Crystal & System & Functional & Maximum slab-atom displacement d$_{max}$ as the SiF$_3$ clears the surface [Å] \\
\hline
Si(100)-(2×1), with one H on each dimer atom, then modified (added HF: 5.1 per nm²) & recoil ejection of SiF3 from the surface, kick along the outward normal to the group SiF3 as a whole, which has 1 Si-Si bond to the surface and whose Si lies 1.48 Å below the highest atom, 1.18 nm² cell at 0 K, one trajectory after a recoil of 5.412 eV & r2SCAN molecular dynamics & 1.78 \\